Simulation summary

Within DFT-HSE06, the Ga_Ge-V_Ge complex in germanium (lowest-energy configuration for each charge state) is found to have a relaxation volume (charge 0) of -11.3 Å³, a slope of the formation energy with tensile biaxial strain in the (001) plane (charge 0, minimum over orientations) of 45 meV/%, a slope of the formation energy with tensile biaxial strain in the (001) plane (charge 0, maximum over orientations) of 109 meV/%, a slope of the formation energy with tensile strain under uniaxial stress along [110] (charge 0, minimum over orientations) of 10 meV/% and a slope of the formation energy with tensile strain under uniaxial stress along [110] (charge 0, maximum over orientations) of 90 meV/%. Cleavage along a (111) plane doped with In at Rh sites in rhodium [#225] (indium sheet concentration 4.0/nm², equivalent to 1 in every 4 primitive planar cells, neutral supercell, split at an interlayer distance of 2.19 Å) was studied in r2SCAN+rVV10 on r2SCAN geometries (remark: not checked against measurements; r2SCAN probably overstates the clean faces' magnetism), where its change in the rigid work of separation per In atom (from the pure crystal's) equals -0.86 eV, its peak traction (in rigid separation, estimated at r2SCAN's peak opening) equals 33.0 GPa and its relative change in the peak traction (from the pure crystal's, estimated at r2SCAN's peak opening) equals -10.9 %. Within HSE06 on r2SCAN geometries, an O atom (bonded to 4 Zn; 2.89 Å from the defect) at an O vacancy holding two H (charge +2; as one H on metal and a hydroxyl; the missing O was bonded to 1 In, 1 Ga and 2 Zn; nearest metals Ga at 1.9 Å, Zn at 2.0 Å, In at 2.6 Å, Ga at 3.3 Å and Zn at 3.5 Å) in amorphous oxide with a metal composition of In:Ga:Zn = 1:1:4 (remark: such values missed their lab check; a learned potential made the glass; the structure isn't a minimum in HSE06) is found to have a quadrupole coupling C_Q of ¹⁷O of 3.59 MHz. an Ag atom inserted into amorphous HfSiO₄ (net charge +1, mean of the cells) was studied in DD-PBE0 on r2SCAN geometries (remark: not checked against measurements; a learned potential made the glass), where its barrier to migrate 10 Å from its lowest site equals 1.41 eV. Within HSE06 on r2SCAN geometries, Mn-substituted SiGe (F-43m, 3.12% Mn occupancy on the Si site, 7.3×10²⁰ cm⁻³) (non-SOC calculation, ordered alloy host at its undoped r2SCAN lattice constants, periodic neutral impurity array) (remark: not checked against measurements; the valence band edge is ill-defined) is found to have a computed mean energy of the majority-spin impurity band in the gap (above the valence band edge) of 0.49 eV, a computed bottom of the majority-spin impurity band in the gap (above the valence band edge) of 0.26 eV, a computed top of the majority-spin impurity band in the gap (above the valence band edge) of 0.70 eV, a filling of the majority-spin impurity band in the gap of 0.0 %, a share on Mn of the majority-spin impurity band in the gap of 15 % and a share on Mn's neighbors of the majority-spin impurity band in the gap of 32 %. The C_Al-Ga_Al complex in corundum (alumina) (charge +3, spin 1, about C1 symmetry, nucleus: O with 4 Al at 1.87 to 2.07 Å, 2.44 Å from the atom with the most spin) was studied in DFT-HSE06 (remark: the sign means little, as η is near 1), where its quadrupole coupling eQVzz/h of ¹⁷O equals 1.07 MHz and its field-gradient asymmetry η equals 0.98. Within HSE06 (partly with r2SCAN force constants) + T-matrix, oxygen vacancies in β-gallium oxide (neutral defect on the three-coordinate oxygen site bonded to two octahedral gallium atoms) (remark: not checked against measurements; a lower structure may have been missed; this charge state may not be the stable one) is found to have a lowest resonant phonon-scattering frequency (sharp or broad, from the scattering phase shifts) of 1.3 THz. Within DFT-r2SCAN, an O atom (bonded to 1 In and 2 Ga; 2.80 Å from the defect) at interstitial H (charge +1; as a hydroxyl; nearest metals Ga at 2.4 Å, Ga at 2.6 Å, In at 2.6 Å, Zn at 2.8 Å and In at 3.3 Å) in amorphous oxide with a metal composition of In:Ga:Zn = 1:4:1 (remark: such values missed their lab check; a learned potential made the glass; includes a lasting rearrangement of the glass) is found to have a quadrupole coupling C_Q of ¹⁷O of 6.06 MHz and a field-gradient asymmetry η of 0.48. an O vacancy near the interface of amorphous Al₂O₃ on single-layer WSe₂ (d = 5.8 Å from interface 1 into a-Al₂O₃, local coordination 4 × Al) was studied in HSE06+D3(BJ) (remark: one site in one model; one charge is only metastable; the glass itself may hold the carrier; an unsure charge correction; a lower structure may be missing; this method missed its lab check), where its transition level above valence band of monolayer WSe2 (+2/+1) equals 2.69 eV, its transition level below conduction band of monolayer WSe2 (+2/+1) equals -0.94 eV, its transition level above valence band of amorphous Al2O3 (+2/+1) equals 5.00 eV and its transition level below conduction band of amorphous Al2O3 (+2/+1) equals 0.44 eV. Hf on Zr's site next to Ti on Zr's site in monoclinic ZrO2 [P21/c] (charge -1, spin 1/2, about C1 symmetry, nucleus: O with 2 Zr at 2.01 to 2.12 Å and 1 Ti at 2.05 Å, 2.05 Å from the atom with the most spin) was studied in DFT-HSE06, where its isotropic ¹⁷O hyperfine coupling a equals 4.42 MHz, its axial ¹⁷O hyperfine coupling b (A∥ = a + 2b) equals -1.93 MHz, its quadrupole coupling eQVzz/h of ¹⁷O equals 0.81 MHz, its field-gradient asymmetry η equals 0.68, its net spin on the atom (in its Voronoi cell) equals 0.016 electrons and its net s spin on the atom (in its PAW sphere) equals -0.001 electrons. Within HISS, the C_Si-P_Si complex in 4H-silicon carbide (kk configuration on Si sites, total magnetic moment 0 μ_B for q = +1 and 1 μ_B for q = 0) (remark: one charge is never the lowest (negative U); this method missed its lab check) is found to have a transition level above valence band (+1/0) of 3.25 eV and a transition level below conduction band (+1/0) of 0.43 eV. Within ωB97X-D3(BJ), gaseous CoCp(PMe3)⁻ (doublet, anion of: (cyclopentadienyl)(trimethylphosphine)cobalt) (remark: more diffuse functions might bind the anion more; the ion is at best metastable) is found to have a shortest Co-C distance (center to ligand) of 2.139 Å, a longest Co-C distance (center to ligand) of 2.368 Å, a Co-P distance of 2.020 Å and a Cp-Co-P angle of 157 degrees. The Si_Hf-W_Hf complex in m-hafnium oxide (M_tot = 1 μ_B at q = +1, M_tot = 2 μ_B at q = 0, metastable state at q = +1) was studied in HISS (remark: the host also self-traps holes; such values missed their lab check), where its emission width at 0 K (hole capture at charge 0) equals 0.54 eV. Within r2SCAN+rVV10, a surface Ir atom (bonded to 9 Ir, and to N of the adsorbate; 1.2 Å below the adsorbate-free surface's top heavy atom) beside reacted SiH2(NMe2)2 (split into C4H12N2Si (on Ir and O), H (on O) and H (on Ir)) on Ir(111) slab with a p(2×2) array of O adatoms in threefold fcc positions (¼ monolayer) (surface concentration Γ = 0.98 nm⁻²) (remark: other products may be lower) is found to have a shortest bond length Ir-Ir of 2.66 Å, a longest bond length Ir-Ir of 2.79 Å and a bond length Ir-N (to the adsorbate) of 2.21 Å. A C atom (bonded to 3 C) of intact adsorbed Ru(EtCp)2 on pristine (0001) facet of β-phase Si₃N₄ (surface concentration Γ = 0.67 nm⁻²) was studied in PBEsol ΔSCF on r2SCAN+rVV10 geometries (remark: not checked against measurements; the surface is metastable, as it has a lower form; partly dissociated, with a bond stretched by over 18%; less sure, as electrons probably drifted into a level that the hole pulls down), where its core-level C 1s binding-energy shift (relative to C bonded to 3 C and Ru in gaseous Ru(EtCp)2) equals 0.11 eV. Within RPBE//r2SCAN+rVV10, the reaction Cd* + 2 F* + 2 Ga(NMe2)3(g) → Cd vacancy + Cd(NMe2)2(g) + 2 GaF(NMe2)2(g) at a top Cd atom (originally bonded to 7 F) on CdF₂(111) (1.50 nm² surface cell) (remark: r2SCAN+rVV10 missed its lab check on which materials etch) is found to have an overall reaction energy per atom removed of 2.05 eV. Within ωB97M-V/C-PCM//B3LYP-D4, the scission of the Si-N bond of SiF₃-NHSiH₃ (a Si3N4 model cluster) by OH⁻ in aqueous solution (no extra explicit H2O, [etchant] = 1 M, associative mechanism) (remark: this method missed its lab check; with so few waters the separated reactants lie too high, so the etchant seems too reactive) is found to have a Gibbs energy of the reactant complex relative to the separated reactants (25 °C) of -75.1 kJ/mol, a Gibbs energy of the first transition state relative to the separated reactants (Si-O forms and H transfer, 25 °C) of -10.6 kJ/mol, a Gibbs energy of the intermediate relative to the separated reactants (adduct, 25 °C) of -162.1 kJ/mol, a Gibbs energy of the second transition state relative to the separated reactants (Si-N breaks and H transfer, 25 °C) of -40.3 kJ/mol and a Gibbs energy of the product complex relative to the separated reactants (25 °C) of -131.3 kJ/mol. Within r2SCAN-D4//ωB97X-D3(BJ), the reactant complex of the gas-phase protolysis Ti(OH)I3 + H2O → Ti(OH)2I2 + HI (singlet) (remark: not checked against measurements; a structure keeps a stray imaginary mode) is found to have an enthalpy at 298 K relative to the separated reactants of -37.9 kJ/mol. Within r2SCAN+rVV10, the band of the O-H stretch of hydrogen-bonded OH bonded to Si (the lower in wavenumber of 2 such; one mode per cell) at the reacting site after the step O-H* + SiMe3(NC4H8) → O-SiMe2(NC4H8)* + CH4 on α-cristobalite SiO2(101) with 4.9 single silanols per nm² (1.6 nm² cell) (remark: not checked against measurements; the product may have lower forms) is found to have an infrared intensity (per cell, field normal to the surface) of 1200 km/mol. Within LAK on r2SCAN geometries, a Zn atom (bonded to 4 O; 2.51 Å from the defect) at two interstitial H from a split H2 (charge 0; as one H on metal and a hydroxyl; the metals nearest to either H are Zn at 1.8 Å, In at 2.0 Å, Zn at 2.5 Å, In at 2.6 Å and In at 2.6 Å) in In-Zn-O in the amorphous phase (In:Zn at. ratio 2:1) (remark: such values missed their lab check; a learned potential made the glass) is found to have a quadrupole coupling C_Q of ⁶⁷Zn of 29.9 MHz. Within HISS, an O vacancy plus N close to the interface between monoclinic-phase HfO₂(001) and amorphous SiO₂ (located in the monoclinic-phase HfO₂, 5.9 Å off interface #1) (remark: one site in one model; the same calculation in HSE06 missed its lab check) is found to have a transition level above valence band of monoclinic HfO2 (+4/+3) of 1.42 eV, a transition level above valence band of monoclinic HfO2 (+3/+2) of 1.60 eV, a transition level above valence band of monoclinic HfO2 (+2/+1) of 2.09 eV and a transition level above valence band of monoclinic HfO2 (+1/-1) of 2.69 eV. Within transition-state theory with Eckart tunneling on ωB97M-V//ωB97X-D3(BJ), Rh(Me-amd)(CO)₂ + Br → Rh(CH₃NC(CH₂)NCH₃)(CO)₂ + HBr in the gas phase (Me-amd: N,N'-dimethylacetamidinate) (remark: not checked against measurements; the pair may be trapped as a complex) is found to have a log10 of the rate constant in cm³ molecule⁻¹ s⁻¹ (100 °C, high-pressure limit) of -19.4, a log10 of the rate constant in cm³ molecule⁻¹ s⁻¹ (200 °C, high-pressure limit) of -17.9, a log10 of the rate constant in cm³ molecule⁻¹ s⁻¹ (300 °C, high-pressure limit) of -16.9 and a log10 of the rate constant in cm³ molecule⁻¹ s⁻¹ (400 °C, high-pressure limit) of -16.1. Within HSE06 on r2SCAN geometries, an O atom (bonded to 1 Ga and 2 Zn; 3.43 Å from the defect) at an O vacancy with one H 2.1 Å away (charge +1; as H on metal; the missing O was bonded to 3 Ga; the metals nearest to the vacant site are Ga at 1.9 Å, Ga at 2.2 Å, Ga at 2.4 Å, Zn at 2.6 Å and Zn at 2.7 Å) in amorphous Ga-Zn oxide (Ga:Zn = 1:2) (remark: such values missed their lab check; a learned potential made the glass) is found to have a quadrupole coupling C_Q of ¹⁷O of 5.84 MHz. Within DFT-HSE06, an N dangling bond (backed by three Si) with S in place of the N near the interface of Si3N4 on Si(111) (5.1 Å into the amorphous Si3N4 from interface 1) (remark: one site in one model) is found to have a net spin moment (charge state 0) of 0.00 μB, a length of the S atom's shortest bond, to Si (charge state 0) of 2.142 Å and an intrinsic atomic orbital (IAO) charge of the S atom (charge state 0) of -0.26 e.